- Ce-doped tetragonal HfO2 (P42/nmc) with 6.25% of the cation sites substituted, clamped to the polar phase's (001) plane at -3% biaxial strain, in its own lowest orientation, one quasi-random Hf30Ce2O64 cell: r2SCAN+rVV10 effective coordination number of cerium 7.4, mean bond length around Ce 2.270 Å, effective coordination number of hafnium 6.5, mean bond length around Hf 2.122 Å, effective coordination number of oxygen 3.3, mean bond length around O 2.130 Å
- Ce:ZrO2 in the antipolar Pbca phase, 6.25 cation% Ce, clamped to the polar phase's (111) plane at -1% biaxial strain, in its own lowest orientation, one quasi-random Zr30Ce2O64 cell: r2SCAN+rVV10 effective coordination number of cerium 6.8, mean bond length around Ce 2.258 Å, effective coordination number of zirconium 6.8, mean bond length around Zr 2.146 Å, effective coordination number of oxygen 3.4, mean bond length around O 2.149 Å
- monoclinic ZrO2, space group P21/c, with Ce substituted on 12.5% of the cation sublattice, clamped to the polar phase's (001) plane at 0% biaxial strain, in its own lowest orientation, one quasi-random Zr28Ce4O64 cell: r2SCAN+rVV10 effective coordination number of cerium 6.7, mean bond length around Ce 2.255 Å, effective coordination number of zirconium 6.7, mean bond length around Zr 2.146 Å, effective coordination number of oxygen 3.4, mean bond length around O 2.156 Å
- monoclinic ZrO2, space group P21/c, with Ce substituted on 12.5% of the cation sublattice, stress-free, one quasi-random Zr28Ce4O64 cell: r2SCAN+rVV10 effective coordination number of cerium 6.6, mean bond length around Ce 2.257 Å, effective coordination number of zirconium 6.7, mean bond length around Zr 2.145 Å, effective coordination number of oxygen 3.4, mean bond length around O 2.158 Å
- antipolar orthorhombic (Pbca) HfO2 with Ce on 12.5% of the cation sites, with the dopants filling adjacent cation planes in turn, normal to the polar phase's c axis, stress-free, Hf28Ce4O64 cell: r2SCAN+rVV10 effective coordination number of cerium 6.8, mean bond length around Ce 2.266 Å, effective coordination number of hafnium 6.8, mean bond length around Hf 2.139 Å, effective coordination number of oxygen 3.4, mean bond length around O 2.148 Å
- Ce:HfO2 in the antipolar Pbca phase, 6.25 cation% Ce, stress-free, one quasi-random Hf30Ce2O64 cell: r2SCAN+rVV10 effective coordination number of cerium 6.8, mean bond length around Ce 2.260 Å, effective coordination number of hafnium 6.9, mean bond length around Hf 2.137 Å, effective coordination number of oxygen 3.4, mean bond length around O 2.140 Å
- Ce-doped tetragonal Hf0.5Zr0.5O2 (P42/nmc) with 12.5% of the cation sites substituted, clamped to the polar phase's (111) plane at -2% biaxial strain, in its own lowest orientation, one quasi-random Hf14Zr14Ce4O64 cell: r2SCAN+rVV10 (remark: the tetragonal cell is distorted, and is tetragonal only on average) effective coordination number of cerium 7.4, mean bond length around Ce 2.292 Å, effective coordination number of hafnium 6.4, mean bond length around Hf 2.127 Å, effective coordination number of zirconium 6.5, mean bond length around Zr 2.147 Å
- Ce:Hf0.5Zr0.5O2 in the antipolar Pbca phase, 6.25 cation% Ce, clamped to the polar phase's (001) plane at -3% biaxial strain, in its own lowest orientation, one quasi-random Hf15Zr15Ce2O64 cell: r2SCAN+rVV10 effective coordination number of cerium 6.7, mean bond length around Ce 2.254 Å, effective coordination number of hafnium 6.8, mean bond length around Hf 2.131 Å, effective coordination number of zirconium 6.8, mean bond length around Zr 2.144 Å
- cerium-doped HfO2 in the polar Pca2_1 phase, Ce on 18.8% of cation sites, stress-free, one quasi-random Hf26Ce6O64 cell: r2SCAN+rVV10 effective coordination number of cerium 6.8, mean bond length around Ce 2.270 Å, effective coordination number of hafnium 6.7, mean bond length around Hf 2.138 Å, effective coordination number of oxygen 3.4, mean bond length around O 2.155 Å
- antipolar orthorhombic (Pbca) Hf0.5Zr0.5O2 with Y on 6.25% of the cation sites, Ce on 3.12% of the cation sites and compensating vacancies on 1.56% of the O sites, stress-free, one quasi-random Zr15Hf14Y2CeO63 cell: r2SCAN+rVV10 effective coordination number of cerium 6.5, mean bond length around Ce 2.277 Å, effective coordination number of oxygen 3.4, mean bond length around O 2.147 Å
- tetragonal (P42/nmc) HfO2 with Ce on 25% of the cation sites, stress-free, one quasi-random Hf24Ce8O64 cell: r2SCAN+rVV10 (remark: the tetragonal cell is distorted, and is tetragonal only on average) effective coordination number of cerium 7.6, mean bond length around Ce 2.311 Å, effective coordination number of hafnium 6.4, mean bond length around Hf 2.134 Å, effective coordination number of oxygen 3.3, mean bond length around O 2.172 Å
- monoclinic (P21/c) Hf0.5Zr0.5O2 with Gd on 12.5% and Ce on 6.25% of cation sites and compensating vacancies on 3.12% of O sites, stress-free, one quasi-random Hf13Zr13Gd4Ce2O62 cell: r2SCAN+rVV10 effective coordination number of cerium 6.4, mean bond length around Ce 2.276 Å, effective coordination number of oxygen 3.3, mean bond length around O 2.151 Å
- Ce-doped tetragonal ZrO2 (P42/nmc) with 37.5% of the cation sites substituted, stress-free, one quasi-random Zr20Ce12O64 cell: r2SCAN+rVV10 effective coordination number of cerium 7.6, mean bond length around Ce 2.310 Å, effective coordination number of zirconium 6.8, mean bond length around Zr 2.174 Å, effective coordination number of oxygen 3.5, mean bond length around O 2.221 Å
- (Gd,Ce):Hf0.5Zr0.5O2, tetragonal P42/nmc, 6.25% Gd plus 3.12% Ce cation-site substitution with compensating vacancies on 1.56% of O sites, stress-free, one quasi-random Zr15Hf14Gd2CeO63 cell: r2SCAN+rVV10 effective coordination number of cerium 7.8, mean bond length around Ce 2.319 Å, effective coordination number of oxygen 3.4, mean bond length around O 2.161 Å
- antipolar orthorhombic (Pbca) Hf0.5Zr0.5O2 with Al on 6.25% of the cation sites, Ce on 3.12% of the cation sites and compensating vacancies on 1.56% of the O sites, stress-free, one quasi-random Zr15Hf14Al2CeO63 cell: r2SCAN+rVV10 effective coordination number of cerium 5.8, mean bond length around Ce 2.236 Å, effective coordination number of oxygen 3.4, mean bond length around O 2.122 Å